Computed values

Compound, Space group, System, Method, Remark, Result
ZnSiCS, No. 160, "sheet, thickness of 3 layers", DFT (LDA), -, density of states within about 0.2 eV of the Fermi level 0.232 states/eV per atom
NaTl, -, "(001) film, about 8 Å thick, with Ag for the outermost Na", revPBE+D3(BJ), -, density of states within about 0.2 eV of the Fermi level 0.683 states/eV per atom
Na₂CdSi, No. 216, -, DFT-PBE, doubtful, density of states within about 0.2 eV of the Fermi level 0.058 states/eV per atom
YCI, No. 12, "sheet, thickness of 2 layers", DFT (LDA), -, density of states within about 0.2 eV of the Fermi level 0.278 states/eV per atom
Cu₂ZrP₂, No. 164, -, RPBE, -, density of states within about 0.2 eV of the Fermi level 0.140 states/eV per atom
Ge₃C(11-20) surface, No. 187, 5.5 Å thin film, PBE+D3(BJ), doubtful, density of states within about 0.2 eV of the Fermi level 0.220 states/eV per atom
TiSi(100) surface, No. 65, 5.4 Å thin film, DFT-PBEsol, -, density of states within about 0.2 eV of the Fermi level 0.891 states/eV per atom
ordered MnSi₀.₅Ge₀.₅(100) surface, No. 4, 4.6 Å thin film, DFT (LDA), -, density of states within about 0.2 eV of the Fermi level 0.751 states/eV per atom; spin polarisation near the Fermi level -8.05 %; largest spin moment on one atom 2.619 μB